DFT results

aqueous [Bi(C2H6NO)(C2H8NO)(H2O)4]³⁺, pentagonal bipyramidal, singlet, ligand bound by 1 alcohol O, 1 alcohol OH and 1 amine N, protonated at amine N and coordinated alcohol O; ligand, in any protonation state: ethanolamine | B3LYP-D4/C-PCM with 12 explicit outer waters | mean bond length from Bi to the ligand's alcohol O 2.219 Å | mean bond length from Bi to the ligand's amine N 2.399 Å | mean bond length from Bi to the ligand's alcohol OH 2.790 Å | mean bond length from Bi to water 2.572 Å | number of hydrogen bonds donated to the outer waters 10 | number of hydrogen bonds accepted from the outer waters 4
aqueous [Bi(C2H5O7P2)(H2O)4] complex, roughly pentagonal bipyramidal, singlet, ligand bound by 1 alcohol O and 2 phosphoryl O, protonated at phosphoryl O ×2; ligand, in any protonation state: 1-hydroxyethane-1,1-diphosphonate | B3LYP-D4/C-PCM with 12 explicit outer waters | mean bond length from Bi to the ligand's alcohol O 2.265 Å | mean bond length from Bi to the ligand's phosphoryl O 2.385 Å | mean bond length from Bi to water 2.606 Å | number of hydrogen bonds donated to the outer waters 8 | number of hydrogen bonds accepted from the outer waters 9